[PBEsol on rescaled r2SCAN geometries] hexagonal titanium (P63/mmc, hexagonal), N–vacancy complex, N next to 6 Ti (remark: not checked against measurements; a site further from the vacancy may bind it more): ZPE-uncorrected E_bind(N_i–vacancy) with attraction taken as positive = -0.11 eV, energy released when the vacancy captures an interstitial N atom (positive if exothermic, with r²SCAN zero-point correction) = -0.11 eV
[HSE06] monoclinic IGZO (P2/m, monoclinic), magnesium-fluorine pair (Mg_Zn–F_i), Ga and Zn ordered in rows, charge 0, spin 1/2, about C1 symmetry, nucleus: O with 1 Ga at 1.88 Å and 2 Zn at 1.97 to 2.02 Å, 2.27 Å from the atom with the most spin (remark: a lower, rearranged state exists): integrated p spin density inside the atomic PAW sphere = 0.277 electrons